| compound | case | functional | remark | result |
|---|---|---|---|---|
| Si$_{44}$O$_{66}$ model of amorphous SiOₓ with x = 1.5 | one HF molecule, at one cell's bottleneck, in a ring of 7 Si and 5 O atoms, centred 2.05 Å from the nearest atom of the undisturbed glass, closest contact H to O 1.43 Å | r2SCAN+rVV10 | not checked against measurements; the glass is a bond-switching model | percolation barrier for permeation through the glass, measured from the free gas 0.18 eV; diffusion activation energy E$_D$ (maximum along the most favourable pathway through the glass, measured from the most stable site) 0.77 eV; zero-point vibrational energy correction to the permeation barrier height 0.08 eV |
| non-crystalline SnO$_2$ | one triplet O2 molecule, at one cell's bottleneck, in a ring of 5 Sn and 5 O atoms, centred 1.64 Å from the nearest atom of the undisturbed glass, closest contact O to O 2.04 Å | r2SCAN on r2SCAN+rVV10 geometries | not checked against measurements; a learned potential made the glass; the search can miss sites where the gas takes an electron or reacts; the gas is partly an ion, which semilocal DFT favours; some of the gas's spin passes to the glass; a lower path may be missing | percolation barrier for permeation through the glass, measured from the free gas 4.05 eV; diffusion activation energy E$_D$ (maximum along the most favourable pathway through the glass, measured from the most stable site) 2.71 eV |
| amorphous Al3O3N | one triplet O2 molecule | r2SCAN+rVV10 | not checked against measurements; a learned potential made the glass; the search can miss sites where the gas takes an electron or reacts; for the intact gas, which may also react with the glass; may be too low, as a cell with no path isn't counted; in some cells the gas reacts beyond the saddle, or the gas is partly an ion, which semilocal DFT favours, or some of the gas's spin passes to the glass, or the barrier is only a lower bound for its path, or a lower path may be missing | median activation energy of permeability for 4 model cells (peak of the lowest-barrier path across the glass, gas-phase reference) 4.49 eV; permeation barrier including zero-point energy, from the gas phase to the top of the easiest path through the glass (median over 4 cells) 4.54 eV |
| non-crystalline TiSi$_2$O$_6$ | one NH3 molecule, at one cell's bottleneck, in a ring of 5 Ti, 7 Si and 12 O atoms, centred 1.95 Å from the nearest atom of the undisturbed glass, closest contact H to O 2.20 Å | r2SCAN+rVV10 | not checked against measurements; a learned potential made the glass; a lower path may be missing | percolation barrier for permeation through the glass, measured from the free gas 0.03 eV; diffusion activation energy E$_D$ (maximum along the most favourable pathway through the glass, measured from the most stable site) 1.29 eV; zero-point vibrational energy correction to the permeation barrier height 0.10 eV |
| non-crystalline GeS$_2$ | one CO molecule | r2SCAN+rVV10 | not checked against measurements; a learned potential made the glass; in some cells the barrier is only a lower bound for its path, or one of the path's saddles is unconfirmed, so the barrier may be too low | median activation energy of permeability for 5 model cells (peak of the lowest-barrier path across the glass, gas-phase reference) 0.47 eV; permeation barrier including zero-point energy, from the gas phase to the top of the easiest path through the glass (median over 5 cells) 0.50 eV; overall diffusion barrier along the optimal minimum-energy path (MEP) through the glass, referenced to the lowest-energy site (5-cell median) 0.73 eV; ZPVE-corrected diffusion energy barrier (top of the easiest percolation path through the glass, lowest-energy site taken as zero, median over 5 cells) 0.74 eV |
| amorphous GeO2 | one He atom, at one cell's bottleneck, in a ring of 7 Ge and 7 O atoms, centred 2.27 Å from the nearest atom of the undisturbed glass, closest contact He to O 2.55 Å | r2SCAN on r2SCAN+rVV10 geometries | not checked against measurements; a learned potential made the glass | percolation barrier for permeation through the glass, measured from the free gas 0.16 eV; diffusion activation energy E$_D$ (maximum along the most favourable pathway through the glass, measured from the most stable site) 0.16 eV |
| amorphous GeSe2 | one N2 molecule, at one cell's bottleneck, in a ring of 10 Ge and 10 Se atoms, centred 2.47 Å from the nearest atom of the undisturbed glass, closest contact N to Se 2.96 Å | rev-vdW-DF2 on r2SCAN+rVV10 geometries | not checked against measurements; a learned potential made the glass; the top is approximate, as no saddle converged | percolation barrier for permeation through the glass, measured from the free gas 0.40 eV; diffusion activation energy E$_D$ (maximum along the most favourable pathway through the glass, measured from the most stable site) 0.59 eV |
| amorphous Y2Si2O7 | one He atom, at one cell's bottleneck, in a ring of 3 Y, 1 Si and 4 O atoms, centred 1.77 Å from the nearest atom of the undisturbed glass, closest contact He to O 2.12 Å | r2SCAN on r2SCAN+rVV10 geometries | not checked against measurements; a learned potential made the glass; bonds of the glass change | percolation barrier for permeation through the glass, measured from the free gas 1.01 eV; diffusion activation energy E$_D$ (maximum along the most favourable pathway through the glass, measured from the most stable site) 0.91 eV |
| non-crystalline TiO$_2$ | one triplet O2 molecule, at one cell's bottleneck, in a ring of 6 Ti and 6 O atoms, centred 1.53 Å from the nearest atom of the undisturbed glass, closest contact O to O 2.27 Å | PBE0-D3(BJ) on r2SCAN+rVV10 geometries | not checked against measurements; a learned potential made the glass; bonds of the glass change; the search can miss sites where the gas takes an electron or reacts; a lower path may be missing | percolation barrier for permeation through the glass, measured from the free gas 3.53 eV; diffusion activation energy E$_D$ (maximum along the most favourable pathway through the glass, measured from the most stable site) 2.55 eV |
| non-crystalline HfAl$_2$O$_5$ | one triplet O2 molecule, at one cell's bottleneck, centred 1.74 Å from the nearest atom of the undisturbed glass, closest contact O to Al 1.92 Å | r2SCAN on r2SCAN+rVV10 geometries | not checked against measurements; a learned potential made the glass; bonds of the glass change; the search can miss sites where the gas takes an electron or reacts; for the intact gas, which may also react with the glass; what the saddle joins is unconfirmed; the gas is partly an ion, which semilocal DFT favours; some of the gas's spin passes to the glass; one of the path's saddles is unconfirmed, so the barrier may be too low; a lower path may be missing; the top is approximate, as no saddle converged | percolation barrier for permeation through the glass, measured from the free gas 4.59 eV; diffusion activation energy E$_D$ (maximum along the most favourable pathway through the glass, measured from the most stable site) 4.05 eV |
| non-crystalline ZrSiO$_4$ | one N2 molecule, at one cell's bottleneck, in a ring of 1 Zr, 6 Si and 7 O atoms, centred 1.69 Å from the nearest atom of the undisturbed glass, closest contact N to O 2.46 Å | r2SCAN+rVV10 | not checked against measurements; a learned potential made the glass | percolation barrier for permeation through the glass, measured from the free gas 1.93 eV; diffusion activation energy E$_D$ (maximum along the most favourable pathway through the glass, measured from the most stable site) 2.18 eV; zero-point vibrational energy correction to the permeation barrier height 0.07 eV |
| bond-switch-generated a-SiO$_2$ of normal density | one Xe atom, at one cell's bottleneck, in a ring of 7 Si and 7 O atoms, centred 2.19 Å from the nearest atom of the undisturbed glass, closest contact Xe to O 2.77 Å | r2SCAN+rVV10 | not checked against measurements; the glass is a bond-switching model | percolation barrier for permeation through the glass, measured from the free gas 3.22 eV; diffusion activation energy E$_D$ (maximum along the most favourable pathway through the glass, measured from the most stable site) 3.57 eV; zero-point vibrational energy correction to the permeation barrier height 0.02 eV |
| non-crystalline Sc$_2$O$_3$ | one Kr atom, at one cell's bottleneck, in a ring of 4 Sc and 4 O atoms, centred 1.62 Å from the nearest atom of the undisturbed glass, closest contact Kr to O 2.41 Å | rev-vdW-DF2 on r2SCAN+rVV10 geometries | not checked against measurements; a learned potential made the glass; bonds of the glass change; a lower path may be missing | percolation barrier for permeation through the glass, measured from the free gas 5.99 eV; diffusion activation energy E$_D$ (maximum along the most favourable pathway through the glass, measured from the most stable site) 2.99 eV |
| borophosphosilicate glass with three B and two P to 14 Si (modelled as Si28B6P4O75) | one NO molecule, at one cell's bottleneck, in a ring of 7 Si, 1 B, 1 P and 9 O atoms, centred 2.21 Å from the nearest atom of the undisturbed glass, closest contact N to B 2.52 Å | PBE0-D3(BJ) on r2SCAN+rVV10 geometries | not checked against measurements; the glass is a bond-switching model; the search can miss sites where the gas takes an electron or reacts | percolation barrier for permeation through the glass, measured from the free gas 0.56 eV; diffusion activation energy E$_D$ (maximum along the most favourable pathway through the glass, measured from the most stable site) 0.81 eV |
| non-crystalline La$_2$Si$_2$O$_7$ | one H2 molecule, at one cell's bottleneck, in a ring of 3 La, 2 Si and 5 O atoms, centred 1.97 Å from the nearest atom of the undisturbed glass, closest contact H to O 1.99 Å | PBE0-D3(BJ) on r2SCAN+rVV10 geometries | not checked against measurements; a learned potential made the glass; bonds of the glass change; the barrier is only a lower bound for its path; a lower path may be missing | percolation barrier for permeation through the glass, measured from the free gas 0.97 eV; diffusion activation energy E$_D$ (maximum along the most favourable pathway through the glass, measured from the most stable site) 1.23 eV |
| amorphous SiO$_2$ (OH/Si = 1/6, modeled as Si$_{36}$O$_{75}$H$_6$) | one NO molecule, at one cell's bottleneck, in a ring of 7 Si and 7 O atoms, centred 2.02 Å from the nearest atom of the undisturbed glass, closest contact O to H 2.38 Å | PBE0-D3(BJ) on r2SCAN+rVV10 geometries | not checked against measurements; the glass is a bond-switching model; the search can miss sites where the gas takes an electron or reacts; the top is approximate, as no saddle converged | percolation barrier for permeation through the glass, measured from the free gas 0.93 eV; diffusion activation energy E$_D$ (maximum along the most favourable pathway through the glass, measured from the most stable site) 1.19 eV |